Computed values

LAK on r2SCAN geometries gives a Ga atom (neighbours O at 1.86, 1.88 and 1.89 Å; H at 1.56 Å; nearest metal Ga at 3.05 Å; 1.56 Å from the defect) at an O vacancy holding two H (charge +1; as one H on metal and a hydroxyl; the missing O was bonded to 1 In and 2 Ga; nearest metals Ga at 2.0 Å, Ga at 2.2 Å, In at 2.3 Å, Zn at 2.9 Å and Zn at 3.0 Å) in amorphous form of InGaZnO4 (remark: a learned potential made the glass; it may ionize in a larger cell; this form is never the stable one in HSE06) a s-channel spin population in the atom's projector augmented-wave sphere of 0.009 electrons, a p-orbital spin population in the atom's PAW sphere of 0.011 electrons and a d-orbital spin population in the atom's PAW sphere of 0.001 electrons.

HSE06 on r2SCAN geometries gives a Ga atom (neighbours O at 1.87, 1.90, 1.91 and 1.94 Å; nearest metal Ga at 2.69 Å; 1.67 Å from the defect) at an O vacancy (charge +1; the missing O was bonded to 2 Ga; nearest metals Ga at 1.7 Å, Ga at 1.9 Å, Ga at 3.0 Å, Ga at 3.5 Å and Ga at 3.6 Å) in amorphous form of Ga2O3 (remark: a learned potential made the glass; this form is never the stable one in HSE06) a s-channel spin population in the atom's projector augmented-wave sphere of 0.007 electrons, a p-orbital spin population in the atom's PAW sphere of 0.019 electrons and a d-orbital spin population in the atom's PAW sphere of 0.010 electrons.